Computed values

crystal	symmetry	method	calculated E_g (direct) [eV]
Mn3PdF8	Cmmm	r2SCAN+U	1.52
CdAlSbSe	R3m, no. 160	HSE06	1.27